Simulation summary

| Formula | Symmetry | Functional | Result |
|---|---|---|---|
| ordered Ga<sub>2</sub>Se<sub>0.5</sub>Te<sub>2.5</sub> | Imm2, #44 | DFT-PBEsol | ρ 6.593 g cm⁻³; mean nearest-neighbour (NN) spacing 2.834 angstrom; length of lattice vector a 4.043 angstrom; lattice parameter b 5.936 angstrom; c-axis length 20.90 angstrom; mean bond length between the Ga site and its 6 nearest neighbours 2.897 angstrom |
| ZnIrBe2O6 | R-3, no. 148 | DFT-r2SCAN | ρ 6.515 g cm⁻³; mean nearest-neighbour (NN) spacing 1.644 angstrom; length of lattice vector a 4.834 angstrom; c-axis length 14.04 angstrom; mean bond length between the Be site and its 6 nearest neighbours 2.182 angstrom |
| Mn3Co4Al | Cmcm | DFT-r2SCAN | ρ 7.789 g cm⁻³; mean nearest-neighbour (NN) spacing 2.447 angstrom; length of lattice vector a 5.676 angstrom; lattice parameter b 11.34 angstrom; c-axis length 5.665 angstrom |
| KTlHg<sub>2</sub>Sb<sub>2</sub> | P-3m1, #164 | DFT-PBEsol | ρ 7.744 g cm⁻³; mean nearest-neighbour (NN) spacing 3.054 angstrom; length of lattice vector a 4.816 angstrom; c-axis length 9.481 angstrom; mean bond length between the K site and its 12 nearest neighbours 3.733 angstrom |